[WC] AuCuGa2Te3Se in Cm (remark: doubtful: it includes the strain energy of another functional's geometry): enthalpy of mixing ΔH_mix from the I-42m end members AuCuGa2Te4 and AuCuGa2Se4 = 9.448 meV per atom
[WC] Ga2CuAuTeSe3 in Cm (remark: doubtful: it includes the strain energy of another functional's geometry): enthalpy of mixing ΔH_mix from the I-42m end members AuCuGa2Te4 and AuCuGa2Se4 = 11.96 meV per atom